First-principles data

ordered HgSe0.125Te0.875 (R3m)
functional: hybrid DFT (HSE06)
remark: doubtful: it includes the strain energy of another functional's geometry
energy of formation: -0.28 eV/atom

Ge5Se6 (R-3m)
functional: MACE-MPA-0 (machine-learned potential)
remark: doubtful: it includes the strain energy of another functional's geometry
energy of formation: -0.22 eV/atom

Zn4Pb3SiAs8 (C2)
functional: mBEEF
remark: doubtful: it includes the strain energy of another functional's geometry
energy of formation: -0.12 eV/atom

La3AsS3 (P21/m)
functional: hybrid DFT (HSE06)
energy of formation: -2.21 eV/atom

C5H5FBrN (P21/m)
functional: DFT (LDA)
remark: doubtful: it includes the strain energy of another functional's geometry
energy of formation: -0.35 eV/atom

Au2AgCu2In2 (C2/m)
functional: hybrid DFT (HSE06)
remark: doubtful: it includes the strain energy of another functional's geometry
energy of formation: -0.10 eV/atom

Al4GeSb2Se (I-42m)
functional: DFT (r2SCAN)
energy of formation: -0.33 eV/atom

BiNi2GaO6 (R3)
functional: DFT (LDA)
energy of formation: -1.26 eV/atom

PbCdTe2 (C2/m)
functional: DFT-PBEsol
energy of formation: -0.31 eV/atom

Ta4Ge3P (R-3m)
functional: DFT (LDA)
remark: doubtful: it includes the strain energy of another functional's geometry
energy of formation: -0.13 eV/atom

ordered Hg0.8Zn0.2Se (R-3m)
functional: DFT-PBEsol
energy of formation: -0.15 eV/atom

Fe2NiPt (P4/mmm)
functional: SevenNet-0 (machine-learned potential)
energy of formation: -0.07 eV/atom

B2 CaCd (Pm-3m)
functional: rVV10
remark: doubtful: it includes the strain energy of another functional's geometry
energy of formation: -0.40 eV/atom

Ga5AlP4As2 (Cm)
functional: TPSS
remark: doubtful: it includes the strain energy of another functional's geometry
energy of formation: -0.42 eV/atom

Pt4CoAl5 (P4/mmm)
functional: mBEEF
remark: doubtful: it includes the strain energy of another functional's geometry
energy of formation: -1.05 eV/atom

La6GePb2 (Amm2)
functional: hybrid DFT (HSE06)
remark: doubtful: it includes the strain energy of another functional's geometry
energy of formation: -0.67 eV/atom